Compound & Symmetry & Theory & Density ρ [g/cc] & Mean NN distance [Å] & Cell parameter a [Å] & Unit-cell edge length b [Å] & Unit-cell edge length c [Å] & Conventional unit-cell parameter β [deg] \\
\hline
Lu3YSb2Se2 & No. 8 & DFT-r2SCAN & 8.271 & 2.911 & 13.75 & 4.171 & 7.219 & 100.0 \\